Q: What does HSE06 hybrid DFT give for KNaCu<sub>2</sub>TeSe (P-3m1, trigonal)?
A: The computed smallest direct gap is 0.865 eV.